Calculated properties

crystal & space group & system & theory & result \\
\hline
Ga$_2$GeO$_5$ & No. 57 & - & r²SCAN & shear modulus of elasticity 47 GPa; tensile modulus 121 GPa \\
Zr2CN & C2/m & - & r²SCAN & volume per atom 13 Å³/atom \\
Ti2SnO6 & C2/m & - & B3LYP & calculated direct band gap 4.23 eV; bandgap calculated with spin–orbit coupling (SOC) 4.16 eV; ρ$_{calc}$ 4.80 g/cc; energy relative to competing phases 69 meV atom⁻¹ \\
AsTeSe$_4$ & No. 12 & - & r²SCAN+D4 & E$_f$ 0.0 eV/atom \\
MgSb2 & Immm & (013) surface & r²SCAN+rVV10 & E$_{surf}$ 0.5 J m-2 \\
Fr$_2$GeO$_3$ & No. 12 & - & r²SCAN & magnetic moment 0.0 μB per atom \\
Cs$_3$NbTe$_4$ & No. 62 & temperature: 300 & Boltzmann equation in r²SCAN+rVV10 & direction-averaged lattice thermal conductivity κ$_L$ at 300 K from dispersion-corrected r2SCAN 0.18 W/(m·K); κ$_{lat}$ along the lowest-conductivity axis (T = 300 K, BTE, r²SCAN) 0.17 W/(m·K); κ$_L$ anisotropy (max/min) at 300 K from the r²SCAN phonon BTE 1.12; ⟨Γ/ω⟩ (phonon BTE, r2SCAN, 300 K) 7.28 %; proportion of κ$_L$ due to wave-like phonon tunnelling at 300 K (Boltzmann equation, r2SCAN) 59.69 % \\
Mg$_4$Pt$_3$H$_4$ & No. 139 & - & r²SCAN & volume per atom 12 Å³/atom \\